Simulation summary

r2SCAN gives orthorhombic Rh$_{3}$PtGe$_{2}$ [Pmc2$_{1}$] a mean atomic volume of 14.2 Å³ per atom. r2SCAN predicts that Mo2Rh3Pt3 [P-6m2] has a resistivity–mean free path product along the worst axis of 11.5 ×10⁻¹⁶ Ω m². r2SCAN predicts that Pd8As2P [C2/m] has an unscreened plasma energy of the conduction electrons of 3.80 eV, a minimum unscreened plasma energy over polarizations of 2.94 eV, a lowest plasmon energy of 16.02 eV, a LSPR quality factor −ε′/ε″ (λ = 633 nm) of 0.15, a solar absorptance α$_{s}$ (opaque) of 43 % and a visible light transmittance of a 10 nm film of 28 %. r2SCAN gives orthorhombic Ta$_{3}$WMo$_{8}$ [Immm] an E$_{f}$ of -0.14 eV per atom. r2SCAN+rVV10 predicts that KSbS2 [P2/c] has a formation energy relative to the convex hull of 0.0 meV/atom, an E$_{coh}$ of 3.33 eV per atom, a volumetric mass density of 3.29 g/cm^3 and a formation energy per atom including spin-orbit coupling of -0.860 eV per atom. Measurements on KSbS2 (C2/c) find a density of 3.19 g/cm³ (direct density measurement). r2SCAN+rVV10 predicts that tetragonal K$_{5}$NaO$_{2}$Se [P4/mmm] has an E$_{f}$ of -1.22 eV per atom. r2SCAN gives NiCu4Au3 [I4/mmm] a K$_{0}$ of 166 GPa. r2SCAN+U predicts that CoSc2O4 [Fd-3m] has a G of 75.2 GPa, a Young's modulus of 196 GPa, a Poisson coefficient of 0.30, a volumetric mass density of 4.22 g/cm^3, a hydrostatic bulk modulus of 165 GPa and a universal anisotropy index A^U of 0.31. r2SCAN+U predicts that monoclinic K$_{3}$Sr$_{2}$MoO$_{6}$ [C2/m] has an electron effective mass along the a axis of 2.9 mₑ, an electron effective mass perpendicular to the ab plane of 22 mₑ and an electron m* (∥ b) of 30 mₑ. r2SCAN gives monoclinic strontium bromate (Sr(BrO$_{3}$)$_{2}$) [Cc] an average electron effective mass of 4.90 mₑ. r2SCAN predicts that tetragonal Nb$_{2}$Ni$_{2}$In [P4/mbm] has an avg. Bader vol. (Nb) of 14.6 Å^3, an avg. Bader vol. (Ni) of 14.6 Å^3 and an avg. Bader vol. (In) of 18.8 Å^3. r2SCAN predicts that ScTl [P4/mmm] has an unscreened plasma energy of the conduction electrons of 4.48 eV, a minimum unscreened plasma energy over polarizations of 3.78 eV, a lowest plasmon energy of 11.58 eV, a solar absorptance α$_{s}$ (opaque) of 44 %, a visible light transmittance of a 10 nm film of 22 % and a hyperbolic spectral bandwidth Δ(ħω) of 0.00 eV. r2SCAN+U predicts that trigonal TlCr(SO$_{4}$)$_{2}$ [P-3] has a magnetic moment per atom of 0.25 μB/atom. r2SCAN+rVV10 gives monoclinic GaTaBr$_{6}$ [C2/m] an abs(C$_{Q}$) for Ta of 340 MHz and a highest nuclear quadrupole resonance frequency of tantalum of 72.2 MHz. r2SCAN gives orthorhombic Y$_{4}$CS$_{3}$ [Cmmm] a DOS at the Fermi level of 0.26 per eV per atom. r2SCAN gives PdPt5Zn6 [P2/m] a CIE L* of 80, a CIE 1976 a* coordinate of 0.00, a yellowness (b*) of 6 and a chroma C* of 6.